With PBEsol, we obtain for the (100) surface plane of Fr4RbBr5 in Immm (10.2-Å-thick slab) a theoretical minimum direct band gap of 3.587 eV.